Calculated properties

TiMgScB6 in P6/mmm, #191; linear response in r2SCAN; electron-phonon coupling strength: 0.36
Zn2I5Cl in C2/c, (11-4) surface; r²SCAN; surface energy per unit area: 0.1 J/m^2
B4P4H16F4 in P1, #1; HSE06; theoretical bandgap: 7.0 eV
alpha-MoO3 in Pnma, #62; rev-vdW-DF2; net magnetization: 0.0 μB/atom